Crystal & Symmetry & System & Functional & Calculated widest gap near the Fermi level [eV] & Calculated gap between filled and empty levels [eV] \\
\hline
MgHgZn$_3$S$_5$ & #8 & neutral sulfur monovacancy (VS) (next to 4 Zn), periodic cell with 30 atoms & HSE06@PBE & 2.110 & 2.110 \\